Computed values

[PBEsol] Mo₂S₃Se, 2D form (remark: doubtful): electron affinity χ = 4.24 eV
[PBEsol] Mg3SeTe2 (C2/m): cell volume per atom = 23.9 Å³/atom